DFT results

Task: estimate the GGA-PBE result for neutral V_Y (site 2 of 2) in rhombohedral AlY2Sc2N5 (No. 160) (30-atom cell, from the pure elements) (remark: doubtful: it includes the strain energy of another functional's geometry).
Answer: defect formation enthalpy ΔH_f 7.7 eV

Task: estimate the rVV10 result for a 2D sheet of monoclinic MoW2S6 (No. 8) (2 layers) (remark: doubtful).
Answer: ionization potential 5.5 eV

Task: estimate the r²SCAN result for monoclinic CoRuSi4 (No. 12).
Answer: computed band gap E_g 0.0 eV

Q: What does r²SCAN give for a (110)-oriented surface of CsCl-type TiCo (10.5 Å film) (remark: doubtful: it includes the strain energy of another functional's geometry)?
A: The surface energy γ is 2.3 J m⁻².

Task: estimate the GGA-PBEsol result for V substituting for Ti in Ti2CSn MAX phase (P63/mmc) (under +1.6% of biaxial strain in the (0001) plane (on the ordered crystal's own axes), 1 in 16).
Answer: a-axis length 3.190 Å, cell parameter along the c axis 13.46 Å, avg. dopant–NN distance (3 neighbors) 2.077 Å and ΔV/V (per-atom volumes) -0.424 %

Task: estimate the optB88-vdW result for tetragonal SnInLa4Ge4 (No. 83).
Answer: DOS near E_F (about ±0.4 eV) 0.443 states/eV per atom

Q: What does rev-vdW-DF2 give for a (101)-oriented surface of ThCr2Si2-type Rh2BaAs2 (7.7 Å film)?
A: The E_vac − E_F is 3.7 eV.

Task: estimate the r²SCAN result for a (001)-oriented surface of cristobalite-type germanium dioxide (No. 92) (10.8 Å film).
Answer: electron affinity (EA) 5.6 eV

Task: estimate the GGA-PBEsol result for triclinic ordered Ga2Te1.5S0.5Se (No. 1).
Answer: ρ 5.183 g cm⁻³, average nearest-neighbor distance 2.449 Å, a-axis length 6.823 Å, lattice parameter b 6.960 Å, cell parameter along the c axis 7.637 Å and average nearest-neighbor distance around S (CN = 3) 2.378 Å

Task: estimate the PBE+D3(BJ) result for a 2D sheet of orthorhombic ReMoS4 (No. 59) (2 layers).
Answer: average nearest-neighbor distance 2.386 Å, distance between the outermost atomic planes 9.313 Å and average spacing between neighboring layers 6.026 Å

Task: estimate the GGA-PBEsol result for a (11-20)-oriented surface of hexagonal ordered Zr0.5Ti0.5N (No. 187) (4.6 Å film).
Answer: E_vac − E_F 3.5 eV

Q: What does GGA-PBE give for a (010)-oriented surface of orthorhombic WNbO4 (No. 65) (3.6 Å film)?
A: The E_vac − E_F is 5.1 eV.

Q: What does HSE give for the (100) surface of TaAs2 (C2/m) (8.1 Å film)?
A: The E_vac − E_F is 4.7 eV.

Q: What does HSE03 give for a 2D sheet of Sn3TiS7Se?
A: The ionization potential is 7.0 eV.

Task: estimate the WC result for a (100)-oriented surface of orthorhombic Ga3AsSb2 (No. 44) (8.4 Å film) (remark: doubtful: it includes the strain energy of another functional's geometry).
Answer: surface energy γ 0.6 J m⁻²

Q: What does r²SCAN give for a (11-20)-oriented surface of hexagonal MoTaCN (No. 187) (5.8 Å film)?
A: The E_vac − E_F is 3.9 eV.

Q: What does rVV10 give for W2CrMoO12 (Cm)?
A: The mean atomic volume is 13 Å³/atom.

Task: estimate the GGA-PBEsol result for the (100) surface of Sc3RuC4 (Immm) (8.2 Å film).
Answer: average nearest-neighbor distance 1.846 Å, separation of the film's two opposite outermost atomic planes 6.493 Å and closest atom–atom distance 1.350 Å

Q: What does GGA-PBE give for the (100) surface of ZnSiO3 (C2/m) (17.8 Å film)?
A: The average nearest-neighbor distance is 1.812 Å, the separation of the film's two opposite outermost atomic planes is 17.13 Å and the closest atom–atom distance is 1.660 Å.

Task: estimate the HSE06@PBE result for orthorhombic antimony trisulfide (No. 62).
Answer: computed largest gap near E_F 1.647 eV and computed energy gap between occupied and unoccupied states 1.647 eV
Experiment gives it a band gap of 1.72 eV (stibnite).

Q: What does HSE give for neutral V_Se in a sheet of palladium selenite (20-atom cell) (remark: doubtful)?
A: The electron affinity (EA) is 4.7 eV.

Q: What does GGA-PBEsol give for a (010)-oriented surface of monoclinic FeLa2O2S2 (No. 12) (3.9 Å film)?
A: The average nearest-neighbor distance is 2.121 Å, the separation of the film's two opposite outermost atomic planes is 2.280 Å and the closest atom–atom distance is 1.902 Å.

Task: estimate the r²SCAN result for the (11-20) surface of Al2O3 (R3m) (7.5 Å film).
Answer: ionization potential 7.0 eV

Task: estimate the HSE result for N_C (site 2 of 2) in 4H-silicon carbide (No. 186) (1 in 16) (remark: doubtful).
Answer: total spin magnetic moment of the cell 0.500 Bohr magnetons and maximum local spin moment 0.008 Bohr magnetons